Q: What does r2SCAN+rVV10 give for tetragonal Zr<sub>2</sub>CoIrBi<sub>2</sub> [P-4m2, tetragonal]?
A: The m*<sub>DOS</sub>,e is 1.52 m_0, the minimum directional electron effective mass is 0.95 m_0, the heaviest principal electron mass is 1.79 m_0, the splitting between the lowest and next conduction bands at the conduction band minimum is 0.78 eV, the density of states effective mass of holes m<sub>dh</sub> is 1.71 m_0 and the m<sub>h</sub>* along the lightest direction is 0.68 m_0.

Task: estimate the r2SCAN+rVV10 result for orthorhombic PbSnS<sub>2</sub> [Pmc2<sub>1</sub>, orthorhombic].
Answer: m*<sub>DOS</sub>,e 0.40 m_0, minimum directional electron effective mass 0.19 m_0, heaviest principal electron mass 0.43 m_0, splitting between the lowest and next conduction bands at the conduction band minimum 0.98 eV, density of states effective mass of holes m<sub>dh</sub> 0.66 m_0 and m<sub>h</sub>* along the lightest direction 0.35 m_0

Q: What does r2SCAN+rVV10 give for Sr2GaNbO6 [C2/m]?
A: The m*<sub>DOS</sub>,e is 4.14 m_0, the minimum directional electron effective mass is 1.45 m_0, the heaviest principal electron mass is 3.91 m_0, the splitting between the lowest and next conduction bands at the conduction band minimum is 0.04 eV, the density of states effective mass of holes m<sub>dh</sub> is 5.26 m_0 and the m<sub>h</sub>* along the lightest direction is 1.39 m_0.

Task: estimate the r2SCAN result for CsKP3 [Fmmm].
Answer: m*<sub>DOS</sub>,e 1.827 m_0, minimum directional electron effective mass 0.61 m_0, heaviest principal electron mass 0.91 m_0, splitting between the lowest and next conduction bands at the conduction band minimum 0.42 eV, density of states effective mass of holes m<sub>dh</sub> 0.793 m_0 and m<sub>h</sub>* along the lightest direction 0.537 m_0

Task: estimate the r2SCAN result for CuI-V.
Answer: m*<sub>DOS</sub>,e 0.24 m_0, minimum directional electron effective mass 0.24 m_0, heaviest principal electron mass 0.25 m_0, splitting between the lowest and next conduction bands at the conduction band minimum 1.49 eV, density of states effective mass of holes m<sub>dh</sub> 1.89 m_0 and m<sub>h</sub>* along the lightest direction 0.66 m_0
Experimentally, CuI (F-43m) has an electron mass of 0.33 m_e (from emission band temperature shift, exciton-electron collision emission). Experimentally, CuI (γ, F-43m) has a hole mass of 1.4 m_e.

Q: What does r2SCAN give for MgTiN2 [Pmmn]?
A: The m*<sub>DOS</sub>,e is 1.41 m_0, the minimum directional electron effective mass is 0.21 m_0, the splitting between the lowest and next conduction bands at the conduction band minimum is 2.54 eV, the density of states effective mass of holes m<sub>dh</sub> is 0.69 m_0, the m<sub>h</sub>* along the lightest direction is 0.20 m_0 and the highest hole effective mass in any crystal direction is 7.14 m_0.

Q: What does r2SCAN give for tetragonal MgMnSeS [P4/nmm, tetragonal]?
A: The m*<sub>DOS</sub>,e is 1.87 m_0, the minimum directional electron effective mass is 1.04 m_0, the heaviest principal electron mass is 22.24 m_0, the splitting between the lowest and next conduction bands at the conduction band minimum is 0.30 eV, the density of states effective mass of holes m<sub>dh</sub> is 0.85 m_0 and the m<sub>h</sub>* along the lightest direction is 0.26 m_0.

Q: What does r2SCAN give for trigonal Tl<sub>2</sub>SnP<sub>2</sub>S<sub>6</sub> [P-3, trigonal]?
A: The m*<sub>DOS</sub>,e is 0.45 m_0, the minimum directional electron effective mass is 0.38 m_0, the heaviest principal electron mass is 0.51 m_0, the splitting between the lowest and next conduction bands at the conduction band minimum is 1.61 eV, the density of states effective mass of holes m<sub>dh</sub> is 2.45 m_0 and the m<sub>h</sub>* along the lightest direction is 0.39 m_0.